{"compound": "CaFe2O14P4", "space_group": "P-1, triclinic", "system": "(112) face, top layer O, then O and O", "method": "r²SCAN+U", "outward displacement of the outermost O atoms relative to the slab centre [angstrom]": 0.46}